Simulation summary

C-on-O substitutional defect near the amorphous Al2O3/amorphous In3GaZn2O8 heterointerface, 5.3 Å from interface 1 on the amorphous In3GaZn2O8 side by TASK (remark: one site in one model; the glass itself may hold the carrier; includes a wider rearrangement of the stack; an unsure charge correction; the same calculation in HSE06 missed its lab check) → trap energy E_T − E_V for the +6/+4 transition, with respect to the a-In3GaZn2O8 valence band 1.93 eV
Cu on In's site near the interface of amorphous HfO2 on amorphous In3GaZn2O8, 0.6 Å into the amorphous In3GaZn2O8 from interface 2, at a site bonded to 6 O by TASK (remark: one site in one model; one charge is only metastable; the glass itself may hold the carrier) → trap energy E_T − E_V for the -1/-2 transition, with respect to the a-In3GaZn2O8 valence band 2.78 eV